First-principles data

r²SCAN gives Heusler SnMnRu2 (111) (terminated by a half-occupied layer of Ru over Sn) a work function of 4.33 eV.

r²SCAN predicts that Co2TaB (010) (space group P21/c) (terminated by 2 Co over TaB) has a work function of 4.33 eV.

r²SCAN gives Ni2SrP2 (001) (space group I4/mmm) (terminated by Sr over P) a work function of 3.08 eV.

r²SCAN predicts that the (0001) surface of ZnTi3N2 (space group P63/mmc) (ending in Zn over Ti) has a work function of 4.35 eV.

r²SCAN gives SnPtCa (101) (space group Pnma) (terminated by Ca over Pt, Ca and Sn) a work function of 3.10 eV.

r²SCAN predicts that CrAg2O2 (01-11) (space group P-3m1) (terminated by O over Ag) has a work function of 4.52 eV.

r²SCAN gives the (101) surface of NdCo2B2 (space group I4/mmm) (ending in B over Co) a work function of 4.64 eV.

r²SCAN predicts that the (131) surface of LaPdSn2 (space group Cmcm) (ending in Pd over Sn) has a work function of 3.86 eV.

r²SCAN+rVV10 predicts that AuLaSb2 (101) (space group P4/nmm) (terminated by Sb over AuSb) has a work function of 4.29 eV.

r²SCAN gives Al18Mo2Mg3 (111) (space group Fd-3m) (terminated by 3 Al over 3 Al and Mg) a work function of 4.44 eV.

r²SCAN predicts that the (01-12) surface of Nb2V3Cr (space group R-3m) (ending in half a plane of V over Nb) has a work function of 3.88 eV.

r²SCAN gives PdScGe (0001) (space group P-62m) (terminated by Pd3Ge2 over Sc3Ge) a work function of 4.98 eV.

r²SCAN gives the (011) surface of V3B4 (space group Immm) (ending in half a plane of V over V and B) a work function of 3.84 eV.

r²SCAN gives SnHg2SiP4 (101) (space group I-4) (terminated by a half-occupied layer of P over Hg, P and Sn) a work function of 4.29 eV.

r²SCAN gives kesterite-type CZTSe (110) (terminated by Se over CuZn) a work function of 5.49 eV.

r²SCAN gives Cu12Sb3AsS16 (100) (space group Amm2) (terminated by CuSbS2 over S, 2 Cu, S, CuSbS2 and S) a work function of 5.35 eV.

r²SCAN gives Ti4O5 (110) (space group I4/m) (terminated by TiO over TiO) a work function of 2.78 eV.

r²SCAN gives paramontroseite vanadium dioxide (001) (terminated by O over O and V) a work function of 5.73 eV. In the lab, VO2 (P21/c) shows a work function of 4.81 eV.

r²SCAN gives Zr2Se (110) (space group Pnnm) (terminated by Se over Zr) a work function of 3.73 eV.

r²SCAN gives Sn4Pd2Sr3 (001) (space group C2/m) (terminated by Sr over Sn) a work function of 3.01 eV.

r²SCAN gives the (10-10) surface of ZrMn6GaSn5 (space group P-6m2) (ending in 2 Sn over 4 Mn) a work function of 4.47 eV.

r²SCAN predicts that ordered Zr2Ge0.5Si0.5 (100) (space group P4/mcc) (terminated by a half-occupied layer of Ge over Zr) has a work function of 4.10 eV.

r²SCAN gives CoTbC2 (011) (space group Amm2) (terminated by Co over C) a work function of 4.17 eV.

r²SCAN gives RuRhBaO6 (10-10) (space group P312) (terminated by a half-occupied layer of BaO2 over Ru) a work function of 4.47 eV.